First-principles data

## reaction TiCpCl3* → TiCpCl2* + Cl* on Si-terminated C54-TiSi2(111) precovered with 5.1 I per nm², 1.36 nm² cell
RPBE//rev-vdW-DF2 results
remark: the reactant is unbound in this method, so this means little
reaction barrier measured from the adsorbed reactant: 0.73 eV

## amorphous gallium-zinc oxide (1:5 Ga:Zn), O atom (bonded to 5 Zn; 3.83 Å from the defect) at an O vacancy holding one H (charge -1; as H on metal; the missing O was bonded to 4 Zn; nearest metals Zn at 1.6 Å, Zn at 1.8 Å, Zn at 1.8 Å, Zn at 2.5 Å and Zn at 3.4 Å)
LAK on r²SCAN geometries results
remark: such values missed their lab check; a learned potential made the glass; metals trap two of the electrons, and in HSE06 such forms are almost never as stable as charge +1
C_Q(¹⁷O): -1.82 MHz

## Ru(Me-amd)2(CO)2 adsorbed on Ru(0001) precovered with 1.9 Me-amd per nm², 1.59 nm² cell, Me-amd: N,N'-dimethylacetamidinate
rev-vdW-DF2 results
nearest-neighbour distance from adsorbate Ru to surface Ru: 2.73 Å
shortest adsorbate-to-substrate N–Ru bond distance: 2.12 Å
shortest adsorbate-to-substrate H–Ru bond distance: 2.00 Å
shortest adsorbate-to-substrate C–Ru bond distance: 1.98 Å
maximum C-N bond length within the adsorbate: 1.47 Å
C–C bond distance in the adsorbate: 1.51 Å

## H-Ge(111) surface with each top Ge atom singly terminated, etch step (*Ge)GeH2(OH) + H2O(g) → *GeH + GeH2(OH)2(g) (H2O breaking the last Ge-Ge back bond), 1.25 nm² cell
transition-state theory on HSE06-D3(BJ)//r²SCAN+rVV10 with a CCSD(T) cluster correction results
remark: r2SCAN+rVV10 missed its lab check on barriers
log₁₀ of the barrier-crossing rate (s⁻¹ per free site) from the gas phase at 25 °C and 1 Torr: -23.5
log₁₀ of the barrier-crossing rate (s⁻¹ per free site) from the gas phase at 250 °C and 1 Torr: -12.5
log₁₀ of the barrier-crossing rate (s⁻¹ per free site) from the gas phase at 600 °C and 1 Torr: -6.5
log10 of the forward rate constant (s⁻¹) at 25 °C, starting from the adsorbed reactant: -18.0
log10 of the forward rate constant (s⁻¹) at 250 °C, starting from the adsorbed reactant: -5.5

## the aqueous oxidation of the Si-As bond of SiH2(OH)-AsH2 (a cluster model of arsenic-doped silicon) by H2O2 with HF, 3 further explicit waters, etchant at 1 mol/L, its parts already together, multistep oxidation
ωB97M-V/SMD//B3LYP-D4 results
remark: this method missed its lab check; the change with temperature is unreliable
Gibbs free energy barrier at 80 °C (largest rise from the reactants or any preceding minimum): 95.2 kJ/mol
base-10 logarithm of the per-bond Eyring rate in s⁻¹ at 80 °C and a pre-associated etchant concentration of 1 mol L⁻¹: -1.2

## As vacancy near the heterointerface of In0.5Al0.5As grown pseudomorphically on In0.5Ga0.5As(001), 6.6 Å into the In0.5Ga0.5As from interface 1, at a site bonded to 2 Ga + 2 In
HSE06 hybrid DFT results
remark: one site in one model; one charge is only metastable; not converged with the cell's size; this method missed its lab check; includes rebonding
mass-weighted structural difference between the equilibrium geometries in charge states +1 and -1: 12.0 amu^½ Å

## [MoO(C4H4O6)(OH)(H2O)2] in aqueous solution, distorted octahedral, doublet, ligand bound by 1 alcohol O and 1 carboxyl O, protonated at alcohol O and carboxyl O; ligand, in any protonation state: L-tartrate
ωB97M-V/SMD//B3LYP-D4 with no outer waters results
Wiberg bond index between Mo and the ligand alcohol O: 0.65
Wiberg bond order between molybdenum and the coordinated carboxyl oxygen: 0.53
Mo–oxo bond order (Wiberg): 1.90
Mo-OH bond order (Wiberg): 0.72
Mo–Ow Wiberg bond index (min): 0.20
max Wiberg BO for Mo–aqua bonds: 0.30

## V2AlC (P63/mmc, no. 194), MAX-phase structure, in shear on (0001) along [2-1-10], other stresses relaxed
DFT (PBEsol) results
true shear stress at a shear strain of 15.8%: 14.9 GPa
true shear stress at a shear strain of 17.5%: 12.9 GPa

## Fe_Ga + H near the interface of amorphous SiO2 on amorphous InGaZnO4, 2.6 Å into the amorphous InGaZnO4 from interface 1
HSE06 hybrid DFT results
remark: one site in one model; this method missed its lab check
isotropic Fe-57 hyperfine coupling constant of the atom with the largest spin density, charge state +2: -16.5 MHz

## Si–C bond breaking by HF molecules in aqueous solution for SiF3–CH2NH2, a cluster model of an unexposed or plasma-treated low-k dielectric film, 3 further explicit waters, etchant at 1 mol/L, associative path
ωB97M-V/SMD//B3LYP-D4 results
remark: this method missed its lab check
electronic energy of the entrance-channel complex relative to the separated-reactant asymptote: -56.9 kJ/mol
TS1 electronic energy relative to infinitely separated reactants (Si-O bond forming, H transferring): -42.7 kJ/mol
ΔE_elec of the first intermediate (adduct) vs. separated reactants: -119.1 kJ/mol
electronic energy of the second transition state relative to the separated reactants (Si-F forms and 3 H transfers): -82.1 kJ/mol
ΔE_elec of INT2 (adduct) vs. separated reactants: -136.9 kJ/mol
electronic energy of TS3 (Si–C bond cleavage and H transfer) relative to separated reactants: -16.1 kJ/mol

## amorphous indium-gallium oxide (1:2 In:Ga), O atom (of those within 4 Å) whose 1s level changes most at an O vacancy holding one H (charge +1)
LAK on r²SCAN geometries results
remark: such values missed their lab check; a learned potential made the glass; some sites aren't minima in HSE06; some sites include a lasting rearrangement of the glass
3-site mean of the magnitude of C_Q = eQV_zz/h for O-17 bound to 2 In and 2 Ga: 2.31 MHz
11-site mean of the magnitude of C_Q = eQV_zz/h for O-17 bound to 1 In and 2 Ga: 4.80 MHz

## MoF6/GaAs(110), clean surface, coverage 0.74 per nm², intact
r²SCAN+rVV10 results
shortest Mo(adsorbate)-As(surface) bond length: 2.86 Å
largest change in d(Mo–F) from the free to the adsorbed molecule: 0.146 Å